Simulation summary

With PET-OMat-S (machine-learned potential), we obtain for neutral V_S in TlBiS₂ (R-3m, #166) (28-atom simulation cell, with respect to the elemental phases) an E_form of 1.87 eV. Calculations on a neutral Cl vacancy (site 1 of 3) in Tl5RbCl5Br (Pmmm) (24-atom cell, from the pure elements) with LDA (remark: doubtful) yield an E_form of 3.36 eV.